First-principles data

Formula  Space group  Functional  Result
rhombohedral AgNbBr₆  R-3, No. 148  r2SCAN+rVV10  mass density 5.04 g/cc; energy above the convex hull of competing phases 16 meV/atom; cohesive energy per atom 3.20 eV/atom
tetragonal CsBaP  P4/nmm, No. 129  r2SCAN+rVV10  mass density 4.00 g/cc; cohesive energy per atom 3.06 eV/atom
rhombohedral SrGe₂O  R3m, No. 160  r2SCAN  mass density 4.84 g/cc; cohesive energy per atom 4.52 eV/atom
KHgPb  P63/mmc  r2SCAN  mass density 7.89 g/cc; energy above the convex hull of competing phases 94 meV/atom; cohesive energy per atom 1.58 eV/atom; electronic density of states at the Fermi level N(EF) 0.40 per eV per atom
K2Ba2O3  I213  r2SCAN  mass density 4.62 g/cc; energy above the convex hull of competing phases 50 meV/atom; cohesive energy per atom 4.07 eV/atom
tetragonal LaAuBi₂  P4/nmm, No. 129  r2SCAN+rVV10  mass density 11.32 g/cc; energy above the convex hull of competing phases 54 meV/atom; cohesive energy per atom 4.02 eV/atom; electronic density of states at the Fermi level N(EF) 0.37 per eV per atom
monoclinic NaSrMoN₃  Cc, No. 9  BEEF-vdW  mass density 3.89 g/cc
Hf4In3C2Cl2  P-3m1  r2SCAN+rVV10  mass density 9.32 g/cc; energy above the convex hull of competing phases 9 meV/atom; cohesive energy per atom 5.88 eV/atom; electronic density of states at the Fermi level N(EF) 0.20 per eV per atom
tetragonal Rh₄SiP  P4/mmm, No. 123  r2SCAN  mass density 9.21 g/cc; energy above the convex hull of competing phases -15 meV/atom; cohesive energy per atom 5.78 eV/atom; electronic density of states at the Fermi level N(EF) 0.43 per eV per atom
tetragonal BaTi₂P₂O  P4/mmm, No. 123  r2SCAN  mass density 4.53 g/cc; energy above the convex hull of competing phases 49 meV/atom; cohesive energy per atom 5.35 eV/atom; electronic density of states at the Fermi level N(EF) 0.28 per eV per atom
tetragonal Hf₂PdH₂  I4/mmm, No. 139  r2SCAN  mass density 12.40 g/cc; energy above the convex hull of competing phases 51 meV/atom; cohesive energy per atom 4.85 eV/atom; electronic density of states at the Fermi level N(EF) 0.71 per eV per atom
KNaSO4  P3  r2SCAN  mass density 2.71 g/cc; energy above the convex hull of competing phases 8 meV/atom; cohesive energy per atom 4.32 eV/atom